DFT results

Crystal & Space group & Case & Theory & Remark & E$_f$ [eV/atom] \\
\hline
InGaBP$_3$ & P3m1 & - & PBE+D3 & doubtful: it includes the strain energy of another functional's geometry & -0.05 \\
HfZrTaS6 & Cm & sheet, 1 layer & PBEsol & doubtful: it includes the strain energy of another functional's geometry & -1.38 \\
CoNiB2 & Pmn21 & - & MACE-MPA-0 (machine-learned potential) & - & -0.31 \\
Lu$_3$Sc$_5$Te & P$\bar{6}$2m & - & r2SCAN & - & -0.33 \\